amorphous In-Zn mixed oxide with a molar In-to-Zn ratio of 1:2, O atom (bonded to 2 In and 1 Zn; 3.33 Å from the defect) at interstitial H (charge -1; as a hydroxyl; nearest metals Zn at 2.4 Å, Zn at 2.5 Å, In at 2.9 Å, Zn at 3.0 Å and In at 3.1 Å); DFT-r2SCAN (remark: such values missed their lab check; a learned potential made the glass; it may ionize in a larger cell; metals trap two of the electrons, and in HSE06 such forms are almost never as stable as charge +1; includes a lasting rearrangement of the glass); quadrupole coupling C_Q of ¹⁷O 1.38 MHz; field-gradient asymmetry η 0.63
amorphous Ga-Zn oxide (Ga:Zn = 2:1), O atom (neighbours Ga at 1.91 Å (which has 4 O), Ga at 1.97 Å (4 O), Ga at 2.09 Å (5 O), Zn at 2.25 Å (4 O); 2.0 Å from the defect) at an O vacancy (charge +2; the missing O was bonded to 2 Ga and 1 Zn; nearest metals Zn at 1.9 Å, Ga at 1.9 Å, Ga at 3.0 Å, Zn at 3.3 Å and Ga at 3.5 Å); DFT-r2SCAN (remark: such values missed their lab check; a learned potential made the glass); quadrupole coupling C_Q of ¹⁷O -3.02 MHz; field-gradient asymmetry η 0.31
amorphous Ga-Zn mixed oxide with a molar Ga-to-Zn ratio of 1:1, O atom (bonded to 2 Ga and 1 Zn; 3.76 Å from the defect) at an O vacancy (charge 0; the missing O was bonded to 2 Ga and 1 Zn; nearest metals Ga at 1.4 Å, Zn at 1.9 Å, Ga at 2.0 Å, Ga at 3.3 Å and Ga at 3.4 Å); LAK on r2SCAN geometries (remark: such values missed their lab check; a learned potential made the glass); quadrupole coupling C_Q of ¹⁷O 5.06 MHz
a-In–Ga–Zn–O with cation ratio In:Ga:Zn = 1:3:6, O atom (bonded to 2 Ga and 1 Zn; 3.90 Å from the defect) at interstitial H (charge -1; as H on metal; nearest metals In at 1.8 Å, Zn at 1.9 Å, Zn at 2.5 Å, Zn at 3.0 Å and Zn at 3.0 Å); HSE06 on r2SCAN geometries (remark: such values missed their lab check; a learned potential made the glass; usually not the lowest form at this charge); quadrupole coupling C_Q of ¹⁷O 4.80 MHz
amorphous In-Ga oxide (In:Ga = 1:5), O atom (bonded to 3 Ga; 2.69 Å from the defect) at an O vacancy holding one H (charge +1; as H on metal; the missing O was bonded to 4 Ga; nearest metals Ga at 1.9 Å, Ga at 2.2 Å, Ga at 2.3 Å, Ga at 2.5 Å and Ga at 3.3 Å); HSE06 on r2SCAN geometries (remark: such values missed their lab check; a learned potential made the glass); quadrupole coupling C_Q of ¹⁷O 6.51 MHz
amorphous In-Ga mixed oxide with a molar In-to-Ga ratio of 1:2, O atom (bonded to 3 Ga; 2.28 Å from the defect) at interstitial H (charge -1; as H on metal; nearest metals In at 1.8 Å, In at 1.9 Å, Ga at 2.6 Å, Ga at 3.0 Å and Ga at 3.1 Å); DFT-r2SCAN (remark: such values missed their lab check; a learned potential made the glass; usually not the lowest form at this charge; includes a lasting rearrangement of the glass); quadrupole coupling C_Q of ¹⁷O 6.74 MHz; field-gradient asymmetry η 0.25
amorphous In-Ga-Zn oxide (In:Ga:Zn = 3:2:1), O atom (neighbours Zn at 1.97 Å (which has 4 O), Ga at 2.03 Å (5 O), In at 2.06 Å (4 O), In at 2.30 Å (6 O); 2.88 Å from the defect) at an O vacancy with one H 2.3 Å away (charge -1; as H on metal; the missing O was bonded to 2 In and 2 Ga; the metals nearest to the vacant site are In at 1.8 Å, Ga at 2.2 Å, In at 2.4 Å, Ga at 2.4 Å and In at 2.8 Å); HSE06 on r2SCAN geometries (remark: such values missed their lab check; a learned potential made the glass; metals trap two of the electrons, and in HSE06 such forms are almost never as stable as charge +1); quadrupole coupling C_Q of ¹⁷O -3.11 MHz; field-gradient asymmetry η 0.68
a-In–Ga–Zn–O with cation ratio In:Ga:Zn = 3:1:1, O atom (bonded to 2 In and 1 Zn; 2.97 Å from the defect) at an O vacancy (charge 0; the missing O was bonded to 3 In and 1 Zn; nearest metals In at 2.0 Å, In at 2.1 Å, Zn at 2.5 Å, In at 2.7 Å and Zn at 2.9 Å); HSE06 on r2SCAN geometries (remark: such values missed their lab check; a learned potential made the glass; it may ionize in a larger cell); quadrupole coupling C_Q of ¹⁷O 4.68 MHz
In2O3 (amorphous), O atom (bonded to 4 In at 2.09 to 2.26 Å), defect-free quenched configuration #6; r2SCAN with semicore states (remark: such values missed their lab check; a learned potential made the glass); quadrupole coupling C_Q of ¹⁷O 2.15 MHz
a-In–Ga–Zn–O with cation ratio In:Ga:Zn = 1:3:2, O atom (bonded to 1 In and 2 Zn at 1.83 to 2.08 Å), defect-free quenched configuration #8; LAK on r2SCAN geometries (remark: such values missed their lab check; a learned potential made the glass); quadrupole coupling C_Q of ¹⁷O 4.96 MHz
amorphous Ga-Zn mixed oxide with a molar Ga-to-Zn ratio of 5:1, O atom (bonded to 3 Ga; 3.22 Å from the defect) at an O vacancy holding one H (charge -1; as H on metal; the missing O was bonded to 2 Ga and 1 Zn; nearest metals Ga at 1.4 Å, Ga at 1.8 Å, Zn at 2.8 Å, Ga at 3.2 Å and Ga at 3.3 Å); LAK on r2SCAN geometries (remark: such values missed their lab check; a learned potential made the glass; metals trap two of the electrons); quadrupole coupling C_Q of ¹⁷O -3.26 MHz
amorphous In-Zn oxide (In:Zn = 2:1), O atom (bonded to 2 In and 1 Zn; 3.32 Å from the defect) at an O vacancy with one H 2.7 Å away (charge -1; as H on metal; the missing O was bonded to 3 In and 1 Zn; the metals nearest to the vacant site are In at 1.5 Å, In at 2.1 Å, Zn at 2.2 Å, In at 2.4 Å and In at 3.7 Å); LAK on r2SCAN geometries (remark: such values missed their lab check; a learned potential made the glass; it may ionize in a larger cell; metals trap two of the electrons, and in HSE06 such forms are almost never as stable as charge +1); quadrupole coupling C_Q of ¹⁷O 4.67 MHz
amorphous In-Ga mixed oxide with a molar In-to-Ga ratio of 2:1, O atom (bonded to 3 In and 1 Ga at 1.90 to 2.26 Å), defect-free quenched configuration #4; LAK on r2SCAN geometries (remark: such values missed their lab check; a learned potential made the glass); quadrupole coupling C_Q of ¹⁷O -3.07 MHz
a-In–Ga–Zn–O with cation ratio In:Ga:Zn = 2:1:2, O atom (bonded to 1 In, 1 Ga and 1 Zn; 2.68 Å from the defect) at interstitial H (charge +1; as a hydroxyl; nearest metals Zn at 2.5 Å, Ga at 2.5 Å, Zn at 2.5 Å, In at 2.7 Å and In at 2.7 Å); DFT-r2SCAN (remark: such values missed their lab check; a learned potential made the glass; includes a lasting rearrangement of the glass); quadrupole coupling C_Q of ¹⁷O 4.22 MHz; field-gradient asymmetry η 0.77
a-In–Ga–Zn–O with cation ratio In:Ga:Zn = 10:1:1, O atom (bonded to 3 In; 3.60 Å from the defect) at an O vacancy holding one H (charge +1; as H on metal; the missing O was bonded to 1 In, 1 Ga and 1 Zn; nearest metals Ga at 1.8 Å, Zn at 2.0 Å, In at 2.2 Å, In at 3.3 Å and In at 3.7 Å); HSE06 on r2SCAN geometries (remark: such values missed their lab check; a learned potential made the glass; the structure isn't a minimum in HSE06; the sign means little, as η is near 1); quadrupole coupling C_Q of ¹⁷O 4.70 MHz
amorphous In-Ga mixed oxide with a molar In-to-Ga ratio of 1:1, O atom (bonded to 1 In and 2 Ga; 2.75 Å from the defect) at an O vacancy with one H 2.5 Å away (charge -1; as H on metal; the missing O was bonded to 3 In; the metals nearest to the vacant site are In at 1.6 Å, In at 1.9 Å, In at 2.2 Å, Ga at 3.2 Å and In at 3.5 Å); DFT-r2SCAN (remark: such values missed their lab check; a learned potential made the glass; metals trap two of the electrons, and in HSE06 such forms are almost never as stable as charge +1); quadrupole coupling C_Q of ¹⁷O 6.00 MHz; field-gradient asymmetry η 0.45
Ga2O3 (amorphous), O atom (bonded to 3 Ga; 2.90 Å from the defect) at interstitial H (charge -1; as H on metal; nearest metals Ga at 1.6 Å, Ga at 1.8 Å, Ga at 2.8 Å, Ga at 2.8 Å and Ga at 3.0 Å); LAK on r2SCAN geometries (remark: such values missed their lab check; a learned potential made the glass; usually not the lowest form at this charge; includes a lasting rearrangement of the glass); quadrupole coupling C_Q of ¹⁷O 5.63 MHz
a-In–Ga–Zn–O with cation ratio In:Ga:Zn = 1:4:1, O atom (bonded to 3 Ga at 1.86 to 1.88 Å), defect-free quenched configuration #5; LAK on r2SCAN geometries (remark: such values missed their lab check; a learned potential made the glass); quadrupole coupling C_Q of ¹⁷O 5.32 MHz
a-In–Ga–Zn–O with cation ratio In:Ga:Zn = 1:2:1, O atom (bonded to 2 In, 1 Ga and 1 Zn at 1.94 to 2.22 Å), defect-free quenched configuration #8; LAK on r2SCAN geometries (remark: such values missed their lab check; a learned potential made the glass); quadrupole coupling C_Q of ¹⁷O -2.01 MHz
a-InGaZnO4 (cooling rate 3 K/ps), O atom (bonded to 1 In, 1 Ga and 2 Zn; 3.12 Å from the defect) at an O vacancy holding one H (charge -1; as H on metal; the missing O was bonded to 1 In, 1 Ga and 2 Zn; nearest metals Zn at 1.3 Å, Ga at 1.9 Å, Zn at 1.9 Å, In at 2.6 Å and Ga at 3.2 Å); LAK on r2SCAN geometries (remark: such values missed their lab check; a learned potential made the glass; it may ionize in a larger cell; metals trap two of the electrons, and in HSE06 such forms are almost never as stable as charge +1); quadrupole coupling C_Q of ¹⁷O -1.28 MHz
a-In–Ga–Zn–O with cation ratio In:Ga:Zn = 1:1:2, O atom (bonded to 4 Zn; 2.97 Å from the defect) at an O vacancy holding two H (charge +2; as one H on metal and a hydroxyl; the missing O was bonded to 1 In, 1 Ga and 2 Zn; nearest metals Zn at 2.0 Å, Zn at 2.0 Å, In at 2.2 Å, Ga at 2.4 Å and Zn at 3.4 Å); DFT-r2SCAN (remark: such values missed their lab check; a learned potential made the glass); quadrupole coupling C_Q of ¹⁷O -0.87 MHz; field-gradient asymmetry η 0.32
a-In–Ga–Zn–O with cation ratio In:Ga:Zn = 2:1:3, O atom (neighbours Zn at 1.88 Å (which has 4 O), Zn at 1.90 Å (4 O), In at 2.15 Å (5 O); 3.49 Å from the defect) at an O vacancy holding one H (charge -1; as H on metal; the missing O was bonded to 3 In and 1 Zn; nearest metals In at 2.0 Å, Zn at 2.4 Å, In at 2.4 Å, In at 2.5 Å and Zn at 2.9 Å); DFT-r2SCAN (remark: such values missed their lab check; a learned potential made the glass; metals trap two of the electrons, and in HSE06 such forms are almost never as stable as charge +1; includes a lasting rearrangement of the glass); quadrupole coupling C_Q of ¹⁷O 4.14 MHz; field-gradient asymmetry η 0.63
a-In–Ga–Zn–O with cation ratio In:Ga:Zn = 5:1:6, O atom (bonded to 3 In and 1 Zn at 2.08 to 2.30 Å), defect-free quenched configuration #5; r2SCAN with semicore states (remark: such values missed their lab check; a learned potential made the glass); quadrupole coupling C_Q of ¹⁷O 4.29 MHz
a-In–Ga–Zn–O with cation ratio In:Ga:Zn = 2:3:1, O atom (bonded to 1 In and 2 Ga at 1.83 to 2.16 Å), defect-free quenched configuration #7; LAK on r2SCAN geometries (remark: such values missed their lab check; a learned potential made the glass); quadrupole coupling C_Q of ¹⁷O 5.28 MHz